Calculated properties

compound; system; method; quadrupole coupling (Os) [mm/s]; field gradient Vzz (Os) [×10²¹ V/m²]; field gradient's asymmetry (Os)
filled skutterudite NdOs₄Sb₁₂; osmium-189 Mössbauer spectra; r2SCAN; 10.01; 14.1; 0.00